Computed values

According to LDA, Fe2Al(001) surface in I4_1/amd, no. 141 (film thickness 11.2 Å) has a magnetic moment of 1.4 μB/atom.
At the r2SCAN level, NiAgF2(11-20) surface in R-3m, no. 166 (film thickness 5.8 Å) shows a magnetic moment of 0.5 μB/atom.
According to PBEsol, CoPt2Ni in Pmm2, no. 25 has a magnetic moment of 0.8 μB/atom.
At the PBEsol+U level, TiMnO4(001) surface in P2/c, no. 13 (film thickness 4.9 Å) (remark: not the ground state) shows a magnetic moment of 0.5 μB/atom.
According to PBEsol, Ti4NiGe3(101) surface in I4/mcm, no. 140 (film thickness 11.0 Å) has a magnetic moment of 0.0 μB/atom.
According to HSE06, La2FeAlO6(100) surface in I4/m, no. 87 (film thickness 10.8 Å) (remark: not the ground state) has a magnetic moment of 0.5 μB/atom.
At the SCAN level, the (11-20) face of CuCrS2 (copper chromium disulfide) in R3m, no. 160 (film thickness 3.5 Å) shows a magnetic moment of 0.8 μB/atom.
At the HSE06 level, a film with its surfaces parallel to the (100) planes of EuZnSbF (around 8 angstroms thick, outermost antimony swapped out for bismuth) shows a magnetic moment of 1.8 μB/atom.
At the HSE06 level, NbMoAl6(010) surface in C2/m, no. 12 (film thickness 7.7 Å) shows a magnetic moment of 0.0 μB/atom.
According to r2SCAN+D3(BJ), ZrV2SnSe8 in C2 has a magnetic moment of 0.2 μB/atom.
At the r2SCAN level, VPt2Si3 in P-4m2, no. 115 shows a magnetic moment of 0.2 μB/atom.
According to PBEsol+SOC, TbNi2B2C in I4/mmm has a magnetic moment of 1.0 μB/atom.
According to HISS, the (10-10) surface of FeCoNi2 in P-3m1 (4.3 Å film) has a magnetic moment of 1.7 μB/atom.
According to r2SCAN, the (100) surface of CaFeSn3 in I4mm (9.4 Å film) (remark: doubtful: the cells may differ in a second way, such as a distortion that only some of them made, so their differences needn't come from the stated change) has a magnetic moment of 0.4 μB/atom.
According to HLE17, DySI in Pmmn, no. 59 (remark: not the ground state) has a magnetic moment of 1.7 μB/atom.
At the SOGGA level, Mg2Cu2HfSiO8 in C2/m, no. 12 shows a magnetic moment of 0.1 μB/atom.